Calculated properties

With r2SCAN meta-GGA, we obtain for an O vacancy with added H near the interface of SiO2 on the polar faces of 4H-SiC (0.7 Å into the amorphous SiO2 from interface 2, the C face, (000-1), of 4H-SiC against SiO2) (remark: one site in one model; shallow levels aren't counted) a q(E_F = E_VBM), 4H-SiC of 1 e and a defect charge state with the Fermi level at the conduction band edge of 4H-SiC of -1 e.